DFT results

Formula; System; Theory; Force pulling the Cl back (at 13.21 fs) [eV/Å]; Force pulling the Cl back (at 25.29 fs) [eV/Å]; Force pulling the Cl back (at 43.78 fs) [eV/Å]; Force pulling the Cl back (at 68.38 fs) [eV/Å]; Force pulling the Cl back (at 99.64 fs) [eV/Å]
initially clean asymmetric-dimer Ge(100)-p(2×2) with Cl added to a coverage of 6.3 × 10¹⁴ atoms/cm²; recoil ejection of Cl from the surface, single recoil event of 4.026 eV, outermost Cl knocked outward at 0° to the surface normal, 1 Cl-Ge bond to the substrate, 1.28 nm² supercell at 0 K; r2SCAN molecular dynamics; 2.43; 2.05; 1.47; 0.65; 0.28